{"formula": "amorphous InGaZnO4 (cooled at 3 K/ps)", "case": "In atom (neighbours O at 2.10, 2.15, 2.23, 2.32 and 2.50 Å; H at 1.77 Å; nearest metal Zn at 2.78 Å; 1.77 Å from the defect) at an O vacancy holding one H (charge -1; as H on metal; the missing O was bonded to 2 In and 1 Ga; nearest metals Ga at 1.7 Å, In at 1.8 Å, In at 2.2 Å, Ga at 3.3 Å and Zn at 3.5 Å)", "xc": "HSE06 on r²SCAN geometries", "remark": "such values missed their lab check, which had only other elements; a learned potential made the glass; it may ionize in a larger cell; metals trap two of the electrons, and in HSE06 such forms are almost never as stable as charge +1", "C_Q (e²qQ/h) of ¹¹⁵In [MHz]": 301, "asymmetry parameter η of the electric field gradient tensor": 0.56}